{"compound": "Ti4ZnInO2", "space_group": "P-6m2", "system": "Mn substituting for Ti (site 1 of 2), 1 in 16", "method": "r²SCAN", "unit-cell parameter a [Å]": 3.019, "length of lattice vector c [Å]": 13.80, "average distance from the impurity site to the 3 nearest atoms [Å]": 2.256, "relative change in mean atomic volume [%]": 0.323}